DFT results

Formula; Symmetry; Case; Method; CBM depth below vacuum [eV]
SnCdPbTe3(11-20); P3m1; 8.8 Å film; PBEsol; 4.21